Calculations on ordered In₀.₅Al₀.₅ (space group Cmcm) with r2SCAN meta-GGA yield a mean Fermi velocity ⟨vF⟩ of 12.25 10⁵ m/s.
Calculations on Hf₂N₂S (space group P3̄m1) (pressure: 8 GPa) with r2SCAN meta-GGA yield a ΔV/V of -3.972 %.
Calculations on Na₂CuPS₄ (space group I4̄2m) with DFT (PBEsol) yield a direction-averaged hole mass mh (harmonic mean) of 1.291 m_e.
Calculations on Li2MgCdBiSb (space group Pmm2) with DFT (PBEsol) yield a maximum zone-centre phonon frequency ω_max of the modelled cell of 309.4 1/cm and an E_mix (ref. Li₂MgCdBi₂ and Li₂MgCdSb₂, both P4̄m2) of 2.695 meV/atom.
Calculations on HgZn₃Se₂Te₂ (space group P3m1) (uniaxially strained by +3% along [112̄0]) with r2SCAN meta-GGA yield an atomic volume of 27.5 Å3/atom.
Calculations on AgLaSn (space group P6₃/mmc) (constrained to the MgLaSn lattice) with PBEsol+SOC yield a calculated energy gap of 0.00 eV.
Calculations on Mg₃PtAu₂ (space group P4/mmm) with DFT (PBEsol) yield an atomic volume of 16.6 Å3/atom.
Calculations on TaS₂H (space group R3m) with HSE06+D3 (remark: without LO-TO splitting) yield a highest-frequency Γ mode without LO–TO splitting of 1529 1/cm.
As measured, Mn4N (fcc, Pm-3m) at ambient pressure has a saturation moment per atom of 0.228 μB. With mBEEF, we obtain for antiperovskite tetramanganese nitride (space group Pm3̄m) (pressure: 6 GPa) a net magnetization of 2.77 μB per atom.
Calculations on Ba₂SrNiO₄ (space group C2/c) with LDA+U (remark: doubtful: it includes the strain energy of another functional's geometry) yield an E_mix (ref. Ba₃NiO₄ and Sr₃NiO₄, both R3̄c) of 18.26 meV/atom.
With DFT-LDA, we obtain for ordered Mg₀.₅Cd₀.₅Te (space group I4̄2d) a calculated Eg^dir of 1.529 eV.
With rVV10, we obtain for Sr₃Bi₂Se₄Te₂ (space group R3̄m) (constrained to the Sr₃Bi₂S₄Te₂ lattice) a minimum optical phonon frequency ω_min at the Γ point (imaginary modes negative) of 29.44 1/cm.
With DFT (PBEsol), we obtain for Y2AlInO6 (space group Cm) a static εr of 12.7.
Calculations on Ag6P2O6SeS (space group R3) with DFT (PBEsol) (remark: without LO-TO splitting) yield a highest-frequency Γ mode without LO–TO splitting of 1026 1/cm.
With r2SCAN meta-GGA, we obtain for TaWMo₂N₄ (space group P3̄m1) (pressure: 12 GPa) an a of 2.823 Å, a length of lattice vector c of 11.46 Å, a density of 12.86 g/cm³, an average nearest-neighbour interatomic distance of 2.152 Å, a min. Ta–1NN distance of 2.223 Å and a longest Ta bond length in the first coordination shell of 2.223 Å.
With HSE06 hybrid DFT, we obtain for PdPt3S4 (space group C2/m) a N(E) within ~0.2 eV of EF of 0.405 states/eV per atom.